DFT results

[SevenNet-0 (machine-learned potential)] rhombohedral intermetallic TaWCo9Cu (R3m, #160): formation energy from the elements = 0.0 eV/atom
[r2SCAN meta-GGA] tetragonal intermetallic Pt5Pd2Zn (I4/mmm, #139), +2.4% isotropic strain within the (100) plane: calculated bandgap = 0.0 eV
[r2SCAN meta-GGA] monoclinic barium silver nitride BaAgN (C2/c, #15): mean bond length between the Ag site and its 2 nearest neighbours = 2.109 angstrom
[HISS] C10H24Cu2N4O8 (P-1), at 1 GPa (remark: not the ground state; doubtful): hole effective mass (harmonic mean over directions) = 2.361 m_0